DFT results

AlScO₃ [R3c, #161]; r²SCAN; net spin moment: 0.00 μB/atom
Re₂Si [C2/m, #12]; r²SCAN; net spin moment: 0.00 μB/atom